Simulation summary

SrSnP in P4/nmm, tetragonal, antimony dopant on a tin site, 25% Sb; DFT-LDA (remark: doubtful); N(E) within ~0.4 eV of E_F 0.287 states/eV per atom
In2Al2N3P in Cm, monoclinic, (010)-oriented surface, 8.8 Å film; GGA-PBEsol; calculated direct band gap 0.871 eV
TiNbCN in P4/mmm, tetragonal, neutral nitrogen vacancy, 32-atom cell, from the pure elements; rev-vdW-DF2 (remark: doubtful: it includes the strain energy of another functional's geometry); E_form 2.69 eV
In2TeSe in R3m, rhombohedral, atomically thin sheet, 2 layers; r2SCAN+rVV10; valence band maximum below the vacuum level 5.44 eV